2H-MoSe2 in P63/mmc, Y substituting for Mo, 1 in 8
functional: PBEsol+DMFT
largest lasting moment of a d shell in the paramagnet: 0.453 μB
largest instantaneous moment of a d shell: 1.802 μB

D019 MoIr3
functional: PBEsol+DMFT
largest lasting moment of a d shell in the paramagnet: 0.077 μB
largest instantaneous moment of a d shell: 1.753 μB

CaFeSbO5 in C2/c, Cd atom occupying a Fe lattice site, 1 out of 4
functional: PBEsol+DMFT
largest lasting moment of a d shell in the paramagnet: 4.662 μB
largest instantaneous moment of a d shell: 4.694 μB

FePt4Pd(110) surface in P4/mmm, 7.7 Å thick
functional: PBEsol+DMFT
largest lasting moment of a d shell in the paramagnet: 2.935 μB
largest instantaneous moment of a d shell: 3.071 μB

MnFeHfSi2(100) surface in I-4m2, 7.4 Å thick
functional: PBEsol+DMFT
largest lasting moment of a d shell in the paramagnet: 2.947 μB
largest instantaneous moment of a d shell: 3.212 μB

W2CoNi in C2/m, (010) surface, 6.9 Å film
functional: PBEsol+DMFT
largest lasting moment of a d shell in the paramagnet: 0.590 μB
largest instantaneous moment of a d shell: 1.531 μB
mass enhancement of the quasiparticles: 1.487

CoAu2CuSn4 in P2/m, Pt atom occupying a Cu lattice site, 1 out of 4
functional: PBEsol+DMFT
largest lasting moment of a d shell in the paramagnet: 0.228 μB
largest instantaneous moment of a d shell: 1.370 μB

full-Heusler MnFe2Ge
functional: PBEsol+DMFT
largest lasting moment of a d shell in the paramagnet: 2.774 μB
largest instantaneous moment of a d shell: 3.093 μB

CrGe2F6 in P-1, neutral vacancy on the Cr sublattice, 36 atoms per supercell
functional: PBEsol+DMFT
largest lasting moment of a d shell in the paramagnet: 3.941 μB
largest instantaneous moment of a d shell: 3.973 μB

FeCo6P4 in P-6m2
functional: PBEsol+DMFT
remark: not the ground state
largest lasting moment of a d shell in the paramagnet: 2.415 μB
largest instantaneous moment of a d shell: 2.636 μB

BaMnO3 in R3m
functional: PBEsol+DMFT
largest lasting moment of a d shell in the paramagnet: 2.923 μB
largest instantaneous moment of a d shell: 3.133 μB

Co2Ge(001) surface in P4/nmm, 5.8 Å thick
functional: PBEsol+DMFT
largest lasting moment of a d shell in the paramagnet: 0.992 μB
largest instantaneous moment of a d shell: 1.598 μB
mass enhancement of the quasiparticles: 2.500

Ti4CrN5 in R-3m, neutral vacancy on the Cr sublattice, 40 atoms per supercell
functional: PBEsol+DMFT
largest lasting moment of a d shell in the paramagnet: 1.737 μB
largest instantaneous moment of a d shell: 2.346 μB

MgZrCo2 in Fm-3m
functional: PBEsol+DMFT
largest lasting moment of a d shell in the paramagnet: 0.137 μB
largest instantaneous moment of a d shell: 1.391 μB
mass enhancement of the quasiparticles: 1.378

Mn2Ga2Ge in P-3m1, (10-10) surface, 7.1 Å film
functional: PBEsol+DMFT
largest lasting moment of a d shell in the paramagnet: 3.277 μB
largest instantaneous moment of a d shell: 3.461 μB

V5Se4 in I4/m
functional: PBEsol+DMFT
largest lasting moment of a d shell in the paramagnet: 0.386 μB
largest instantaneous moment of a d shell: 1.938 μB
mass enhancement of the quasiparticles: 1.419